DFT results

reaction CoO(iPr-amd)* → Co(iPr-amd)* + O* on Co(0001), iPr-amd: N,N'-diisopropylacetamidinate
functional: rev-vdW-DF2
remark: the barrier may be far too high, as the path may not begin at the reactant's lowest pose
length of the breaking Co-O bond in the transition state: 2.54 Å
imaginary frequency of the transition state (magnitude, rigid slab): 90 cm⁻¹
q_Bader(ads) at the TS: -0.83 e
E_ZPE(TS) − E_ZPE(IS): -0.03 eV